Simulation summary

Ga3NPSb (P3m1) / DFT (PBEsol) / formation energy per atom: -0.02 eV per atom